{"compound": "Y2Mg3Ag5", "space_group": "Amm2", "method": "r2SCAN", "calculated bandgap [eV]": 0.0}
{"compound": "ordered In0.4Ga0.6Sb", "space_group": "I-4m2", "system": "+2.4% (001) biaxial strain", "method": "PET-OMat-S+D3(BJ) (machine-learned potential)", "E_strained − E_unstrained [meV atom⁻¹]": 6.166, "average in-plane stress (σ_xx + σ_yy)/2 (tensile > 0) [GPa]": 1.311}
{"compound": "Lu2Zn17", "space_group": "R-3m", "method": "SevenNet-0 (machine-learned potential)", "formation enthalpy [eV per atom]": -0.2}
{"compound": "Ru3Rh", "space_group": "Pm-3m", "method": "r2SCAN", "formation enthalpy [eV per atom]": 0.1}
{"compound": "TcN (technetium mononitride)", "space_group": "P63/mmc", "system": "-1.2% (0001) biaxial strain", "method": "CHGNet 0.3.0 (machine-learned potential)", "volume per atom [Å^3/atom]": 10}
{"compound": "Fe2NiPtB4", "space_group": "Pm", "method": "PBEsol", "cell length a [Å]": 3.972, "cell length b [Å]": 3.112, "cell parameter along the c axis [Å]": 5.438, "density ρ [g/cc]": 10.10, "mean NN distance [Å]": 1.971, "conventional unit-cell parameter β [°]": 91.02}
{"compound": "SrHfO3 (strontium hafnate)", "space_group": "Cmcm", "system": "uniaxial strain ε = +1% along [100]", "method": "GLLB-SC", "calculated bandgap [eV]": 7.0, "lab value": "unstrained SrHfO3 (cubic perovskite, Pm-3m): band gap = 6.1 eV"}
{"compound": "GdCoAgB2", "space_group": "I-4m2", "system": "at 16 gigapascals", "method": "PBEsol", "volume per atom [Å^3/atom]": 12}